Computed values

[optB86b-vdW+U] Tl2VCl3F3 (space group Fmm2) (remark: doubtful: it includes the strain energy of another functional's geometry): E_mix (ref. Tl2VF6 and Tl2VCl6, both Fm-3m) = -82.83 meV/atom